DFT results

Formula	Symmetry	Functional	Volume [Å³ per atom]
Cs2HgSe	Fm-3m	WC	37.7